First-principles data

Calculations on a neutral Ga vacancy in Hf2Ga2Al (space group P4/mbm) (40-atom cell) with r2SCAN+D3(BJ)+SOC yield a density of states within about 0.4 eV of the Fermi energy of 0.436 states/eV per atom.
With r2SCAN meta-GGA, we obtain for a (100)-oriented surface of MoIr2 (space group Pnma, No. 62) (7.1 Å film) an E_vac − E_F of 4.97 eV.
With r2SCAN+SOC, we obtain for a (010)-oriented surface of Sc3SiSe2 (space group C2/c, No. 15) (5.7 Å film) an E_vac − E_F of 3.86 eV.
With SevenNet-l3i5 (machine-learned potential), we obtain for a neutral Se-on-Te antisite (Se_Te) (site 3 of 3) in Sr6SeTe5 (space group C2/m, No. 12) (36-atom cell, from the pure elements) a ΔE_f of -0.52 eV.
Calculations on a (010)-oriented surface of Ta4Pd (space group Fmmm, No. 69) (9.0 Å film) with DFT (PBEsol) yield an E_vac − E_F of 4.70 eV.
Calculations on CdZn4Se4Te (space group C2) with r2SCAN meta-GGA yield a length of lattice vector a of 5.830 angstrom, a unit cell dimension b of 29.34 angstrom, a length of lattice vector c of 4.115 angstrom, a crystallographic density D_x of 5.437 g/cm³, a mean nearest-neighbour (NN) spacing of 2.502 angstrom and an avg. distance from Se to its 4 NNs of 2.495 angstrom.
Calculations on a neutral Se-on-Te antisite (Se_Te) (3-fold site) in a sheet of Te2Se (48-atom cell) with HSE06 hybrid DFT yield a calculated widest band gap in the vicinity of the Fermi level of 1.052 eV and a calculated ε(lowest unoccupied) − ε(highest occupied) of 1.052 eV.
Calculations on ordered Ga0.25Al0.75P0.5Sb0.5 (space group Cm, No. 8) with SevenNet-l3i5+D3(BJ) (machine-learned potential) yield a bulk modulus K of 66 GPa.
With HSE06 hybrid DFT, we obtain for I replacing Te (I_Te) in AgAlSTe (space group I212121, No. 24) (1 in 8) (remark: doubtful: it includes the strain energy of another functional's geometry) an energy of substitution of 1.63 eV.
Calculations on a neutral Ga-on-Sn antisite (Ga_Sn) in Ga5AlSn (space group P4/mmm, No. 123) (28-atom cell) with HISS yield a density of states within about 0.4 eV of the Fermi energy of 0.334 states/eV per atom.
Calculations on Ca replacing Hf (Ca_Hf) (4-fold site) in Hf3Ge2 (space group P4/mbm, No. 127) (1 in 18) with HSE06 hybrid DFT yield a density of states within about 0.4 eV of the Fermi energy of 0.437 states/eV per atom.
With r2SCAN+D3(BJ)-ATM, we obtain for As replacing P (As_P) in In3N2P (space group Cc, No. 9) (1 in 6) (remark: doubtful: it includes the strain energy of another functional's geometry) an energy of substitution of 0.21 eV.
Calculations on HfRuGa (space group P-62m, No. 189) with SevenNet-l3i5 (machine-learned potential) (remark: without LO-TO splitting) yield a highest-frequency Γ mode without LO–TO splitting of 246 cm^-1.
Calculations on a (100)-oriented surface of CaNiAsN (space group P4/nmm, No. 129) (7.3 Å film) with BEEF-vdW (remark: doubtful: it includes the strain energy of another functional's geometry) yield a γ_surf of 1.08 J/m^2.
With HSE06 hybrid DFT, we obtain for As replacing Mg (As_Mg) (4-fold site) in Mg3Nb6O11 (space group P-3m1, No. 164) (1 in 6) a calculated widest band gap in the vicinity of the Fermi level of 0.942 eV and a calculated ε(lowest unoccupied) − ε(highest occupied) of 0.000 eV.
With MS-B86bl, we obtain for ordered Mg0.5Zn0.25Cd0.25S (space group Cm, No. 8) an effective mass of electrons of 0.24 m_0.